Simulation summary

[r²SCAN] β-trisilicon tetranitride, N vacancy, N site with 3 Si ligands, mean bond length 1.73 Å, net spin moment 1 μB when the charge is +2 and 0 μB when it is +1 (remark: one charge is never the lowest (negative U); one charge would lose its carrier to a band; such values missed their lab check): effective phonon energy (charge +2, along the +2/+1 configuration coordinate) = 32 meV, relaxation energy (charge +1, from the geometry of charge +2) = 1.52 eV, Huang Rhys factor (charge +1, from the geometry of charge +2) = 34, effective phonon energy (charge +1, along the +2/+1 configuration coordinate) = 41 meV, emission width at 0 K (electron capture at charge +2) = 0.64 eV
[HSE06] monoclinic HfO2 (P21/c), Fe on Hf's site, net spin 5 μB at charge +1 and 4 μB at charge 0 (remark: the spin is unsure; such values missed their lab check): effective phonon energy (charge +1, along the +1/0 configuration coordinate) = 27 meV, relaxation energy (charge 0, from the geometry of charge +1) = 1.29 eV, Huang Rhys factor (charge 0, from the geometry of charge +1) = 38, effective phonon energy (charge 0, along the +1/0 configuration coordinate) = 29 meV, emission width at 0 K (electron capture at charge +1) = 0.53 eV